Simulation summary

TM run on tetragonal Na₂CdO₂ (I4/mmm, tetragonal) (remark: doubtful) finished: direction-averaged hole mass mh (harmonic mean) = 1.711 mₑ